Calculated properties

Task: estimate the PBEsol result for Cu2ZnSnS3Se (C2).
Answer: energy relative to the P1 ordering with 50% unlike pairs 0.904 meV atom⁻¹

Task: estimate the GFN1-xTB (tight binding) result for InGa3Al2P2As4 (P1) (P1 order with 43% unlike pairs).
Answer: energy relative to the P1 ordering with 50% unlike pairs 5.017 meV atom⁻¹

Task: estimate the PBEsol result for Hg2MgZn3Se6 (P1) (P1 order with 43% unlike pairs).
Answer: energy relative to the P1 ordering with 50% unlike pairs -1.292 meV atom⁻¹

Task: estimate the PBEsol result for Hf3ZrO8 (P1) (P1 order with 41% unlike pairs).
Answer: energy relative to the P1 ordering with 50% unlike pairs 0.044 meV atom⁻¹